Computed values

compound & space group & case & functional & remark & heat of formation [eV atom⁻¹] \\
\hline
FeIr3Ga2 & P4/mmm & - & PET-OMat-S (machine-learned potential) & - & -0.26 \\
LaPrLi2In10 intermetallic & #139 & - & MACE-MPA-0 (machine-learned potential) & - & -0.34 \\
Pb4Mg2Ge2SeS7 & Fmm2 & - & PET-OMat-S (machine-learned potential) & - & -0.62 \\
Ru2Ir3Co2 intermetallic & #12 & - & GGA-PBEsol & - & 0.05 \\
CoTeI & P21/m & sheet, 1 layer & SevenNet-0 (machine-learned potential) & doubtful: it includes the strain energy of another functional's geometry & -0.19 \\
CsSnF3 & Pnma & - & LDA & doubtful: it includes the strain energy of another functional's geometry & -2.63 \\
Hf4Zn2In5 intermetallic & #10 & - & PET-OMat-S (machine-learned potential) & - & -0.17 \\
MnPd3PtZn3 & Pmmm & - & PET-OMat-S (machine-learned potential) & - & -0.51 \\
Hf4SnC2Se & #187 & - & optPBE-vdW & doubtful: it includes the strain energy of another functional's geometry & -1.01 \\
Ca3Mg3In2Ga intermetallic & #189 & - & HSE & doubtful: it includes the strain energy of another functional's geometry & -0.37 \\
BaPdP & P63/mmc & - & r²SCAN & - & -1.08 \\
SnSi5C6 & #146 & - & GGA-PBEsol & - & -0.05 \\